DFT results

VMnPd6 (space group P4/mmm), at 10 GPa by DFT (LDA) => net moment 0.58 μB per atom
Ni7Pt (space group P-6m2) by DFT (LDA) => volume 10.8 Å³ per atom
Ni3Pd2PtCo4 (space group P4mm), at 10 GPa by DFT-HSE06 (remark: doubtful: the run may have ended in a false, metastable or unconverged electronic or spin state) => density of states within about 0.2 eV of the Fermi level 0.491 states/eV per atom, spin polarisation near the Fermi level -54.05 %, largest spin moment on one atom 2.199 μB
TiAl3-type Pt3V by MS-PBEl => theoretical band gap 0.00 eV
Ir6MnTa (space group P4/mmm), spins parallel by DFT (LDA) => theoretical band gap 0.00 eV
Mg2YSbO6 (space group R3) by DFT-PBEsol (remark: doubtful) => hole mass (harmonic mean over directions) 3.292 m_e
Co8Ti3Sc (space group R3m) by DFT-r2SCAN (remark: doubtful: a missing or small moment may come from starting with too little spin, or none) => density of states within about 0.4 eV of the Fermi level 1.275 states/eV per atom
Pd7Pt3Fe2 (space group C2/m), on the lattice of Fe2Pt3Ni7 by DFT-HSE06 => net moment 0.89 μB per atom